Simulation summary

HSE06 gives the Sn–Mg complex (Sn_C–Mg_C) in diamond (carbon) (charge +1, spin 1/2, about Cs symmetry, nucleus: C with 4 C at 1.52 to 1.55 Å, 4.76 Å from the atom with the most spin, mean of 2 alike) a ¹³C hyperfine tensor eigenvalue with the smallest absolute value of 4.37 MHz, a ¹³C hyperfine principal value A2 (intermediate in magnitude) of 4.50 MHz, an A(¹³C) principal value (largest in magnitude) of 9.90 MHz and a core-polarization contribution to the ¹³C isotropic hyperfine coupling constant of -1.83 MHz.